{"formula": "monoclinic Mg2Ni3O8", "sg": "#12", "case": "Pt atom occupying a Ni lattice site (Pt_{Ni}) (site 1 of 2), site fraction 1/6", "xc": "PBEsol+DMFT", "largest lasting moment of a d shell in the paramagnet [μB]": 0.043, "largest instantaneous moment of a d shell [μB]": 1.179}
{"formula": "trigonal Sr3Fe2SnO9", "sg": "#147", "case": "neutral Sn antisite on the Fe site (Sn_{Fe}), 45-site supercell", "xc": "PBEsol+DMFT", "largest lasting moment of a d shell in the paramagnet [μB]": 3.889, "largest instantaneous moment of a d shell [μB]": 4.026}
{"formula": "monoclinic Ti3NbC2N2", "sg": "#6", "case": "Sb atom occupying a Nb lattice site (Sb_{Nb}) (next to 4 C and 2 N), site fraction 1/4", "xc": "PBEsol+DMFT", "largest lasting moment of a d shell in the paramagnet [μB]": 0.107, "largest instantaneous moment of a d shell [μB]": 1.645}
{"formula": "cubic V3Te", "sg": "#223", "xc": "PBEsol+DMFT", "largest lasting moment of a d shell in the paramagnet [μB]": 0.152, "largest instantaneous moment of a d shell [μB]": 1.920}
{"formula": "MnAu3", "case": "(100) film, about 8 Å thick, with Ag for the outermost Au", "xc": "PBEsol+DMFT", "largest lasting moment of a d shell in the paramagnet [μB]": 3.954, "largest instantaneous moment of a d shell [μB]": 4.008}
{"formula": "1T-NbSe2", "xc": "PBEsol+DMFT", "largest lasting moment of a d shell in the paramagnet [μB]": 0.171, "largest instantaneous moment of a d shell [μB]": 1.708}
{"formula": "Ta4NiAl", "sg": "P4/mcc", "xc": "PBEsol+DMFT", "largest lasting moment of a d shell in the paramagnet [μB]": 0.053, "largest instantaneous moment of a d shell [μB]": 1.087}
{"formula": "Fe4ZnGa", "sg": "C2/m", "xc": "PBEsol+DMFT", "largest lasting moment of a d shell in the paramagnet [μB]": 1.889, "largest instantaneous moment of a d shell [μB]": 2.368}
{"formula": "tetragonal HfTiCrIr", "sg": "#139", "xc": "PBEsol+DMFT", "largest lasting moment of a d shell in the paramagnet [μB]": 0.738, "largest instantaneous moment of a d shell [μB]": 2.131, "mass enhancement of the quasiparticles": 1.470}
{"formula": "CuSiO3", "sg": "Pmma", "case": "Pt substituting for Cu, 1 in 6", "xc": "PBEsol+DMFT", "remark": "not the ground state", "largest lasting moment of a d shell in the paramagnet [μB]": 0.869, "largest instantaneous moment of a d shell [μB]": 0.941}
{"formula": "cubic RhCoZnAl", "sg": "#216", "xc": "PBEsol+DMFT", "largest lasting moment of a d shell in the paramagnet [μB]": 0.246, "largest instantaneous moment of a d shell [μB]": 1.372, "mass enhancement of the quasiparticles": 1.467}
{"formula": "tetragonal FeCo5Ga2", "sg": "#139", "case": "Li atom occupying a Ga lattice site (Li_{Ga}), site fraction 1/8", "xc": "PBEsol+DMFT", "largest lasting moment of a d shell in the paramagnet [μB]": 2.504, "largest instantaneous moment of a d shell [μB]": 2.741}
{"formula": "D022 VPt3", "case": "Li atom occupying a Pt lattice site (Li_{Pt}) (site 2 of 2), site fraction 1/24", "xc": "PBEsol+DMFT", "largest lasting moment of a d shell in the paramagnet [μB]": 0.681, "largest instantaneous moment of a d shell [μB]": 1.992}
{"formula": "orthorhombic YRhAuAg", "sg": "#47", "case": "Pt atom occupying an Au lattice site (Pt_{Au}), site fraction 1/8", "xc": "PBEsol+DMFT", "largest lasting moment of a d shell in the paramagnet [μB]": 0.037, "largest instantaneous moment of a d shell [μB]": 1.137}
{"formula": "cubic TiVRhGa", "sg": "#216", "case": "Ru atom occupying a Rh lattice site (Ru_{Rh}), site fraction 1/8", "xc": "PBEsol+DMFT", "largest lasting moment of a d shell in the paramagnet [μB]": 2.605, "largest instantaneous moment of a d shell [μB]": 2.947}
{"formula": "1T-VS2", "xc": "PBEsol+DMFT", "largest lasting moment of a d shell in the paramagnet [μB]": 0.466, "largest instantaneous moment of a d shell [μB]": 1.854}
{"formula": "monoclinic LiCrP2O7", "sg": "#4", "xc": "PBEsol+DMFT", "largest lasting moment of a d shell in the paramagnet [μB]": 2.946, "largest instantaneous moment of a d shell [μB]": 3.072}
{"formula": "monoclinic Co3C2Se2O10", "sg": "#12", "case": "Ir atom occupying a Co lattice site (Ir_{Co}) (site 1 of 2), site fraction 1/6", "xc": "PBEsol+DMFT", "largest lasting moment of a d shell in the paramagnet [μB]": 2.877, "largest instantaneous moment of a d shell [μB]": 2.903}
{"formula": "tetragonal Cr8Co(1 1 0) surface", "sg": "#139", "case": "11.9-Å-thick slab", "xc": "PBEsol+DMFT", "largest lasting moment of a d shell in the paramagnet [μB]": 1.218, "largest instantaneous moment of a d shell [μB]": 2.468, "mass enhancement of the quasiparticles": 2.017}
{"formula": "Hf5TaFe4", "sg": "P4/mmm", "case": "(110) surface, 6.6 Å film", "xc": "PBEsol+DMFT", "largest lasting moment of a d shell in the paramagnet [μB]": 0.635, "largest instantaneous moment of a d shell [μB]": 1.827, "mass enhancement of the quasiparticles": 1.443}
{"formula": "Fe4Zn3", "case": "(001) film, approximately 10 Å thick, {100} in cubic notation", "xc": "PBEsol+DMFT", "largest lasting moment of a d shell in the paramagnet [μB]": 1.531, "largest instantaneous moment of a d shell [μB]": 2.194, "mass enhancement of the quasiparticles": 3.184}
{"formula": "orthorhombic CoNi(0 0 1) surface", "sg": "#62", "case": "9.9-Å-thick slab", "xc": "PBEsol+DMFT", "largest lasting moment of a d shell in the paramagnet [μB]": 1.754, "largest instantaneous moment of a d shell [μB]": 1.926}
{"formula": "Zr2VTe6", "sg": "C2/m", "case": "sheet, 2 layers", "xc": "PBEsol+DMFT", "largest lasting moment of a d shell in the paramagnet [μB]": 1.801, "largest instantaneous moment of a d shell [μB]": 2.401, "mass enhancement of the quasiparticles": 2.615}
{"formula": "ilmenite-type LiNbO3", "sg": "R-3", "xc": "PBEsol+DMFT", "largest lasting moment of a d shell in the paramagnet [μB]": 0.042, "largest instantaneous moment of a d shell [μB]": 1.367}
{"formula": "tetragonal MoFe4", "sg": "#87", "xc": "PBEsol+DMFT", "largest lasting moment of a d shell in the paramagnet [μB]": 1.688, "largest instantaneous moment of a d shell [μB]": 2.306}
{"formula": "monoclinic Na2ScCrO4", "sg": "#10", "case": "Sn atom occupying a Cr lattice site (Sn_{Cr}), site fraction 1/4", "xc": "PBEsol+DMFT", "largest lasting moment of a d shell in the paramagnet [μB]": 2.929, "largest instantaneous moment of a d shell [μB]": 3.060}
{"formula": "TiRh2Fe", "sg": "C2/m", "xc": "PBEsol+DMFT", "largest lasting moment of a d shell in the paramagnet [μB]": 1.915, "largest instantaneous moment of a d shell [μB]": 2.417, "mass enhancement of the quasiparticles": 3.145}
{"formula": "Mn2AlB2 MAB phase", "sg": "#65", "xc": "PBEsol+DMFT", "largest lasting moment of a d shell in the paramagnet [μB]": 0.504, "largest instantaneous moment of a d shell [μB]": 1.887}
{"formula": "orthorhombic CoNi3Al3(1 1 0) surface", "sg": "#44", "case": "10.5-Å-thick slab", "xc": "PBEsol+DMFT", "largest lasting moment of a d shell in the paramagnet [μB]": 0.812, "largest instantaneous moment of a d shell [μB]": 1.563, "mass enhancement of the quasiparticles": 1.864}
{"formula": "CsCl-type FeSi", "case": "Sn atom occupying a Fe lattice site (Sn_{Fe}), site fraction 1/16", "xc": "PBEsol+DMFT", "largest lasting moment of a d shell in the paramagnet [μB]": 0.309, "largest instantaneous moment of a d shell [μB]": 1.629}
{"formula": "FeIr2Rh", "sg": "I-4m2", "case": "(100) surface, 3.8 Å film", "xc": "PBEsol+DMFT", "largest lasting moment of a d shell in the paramagnet [μB]": 2.850, "largest instantaneous moment of a d shell [μB]": 2.991}
{"formula": "Co2PtNi3Al6", "sg": "P2/m", "xc": "PBEsol+DMFT", "largest lasting moment of a d shell in the paramagnet [μB]": 0.380, "largest instantaneous moment of a d shell [μB]": 1.351, "mass enhancement of the quasiparticles": 1.502}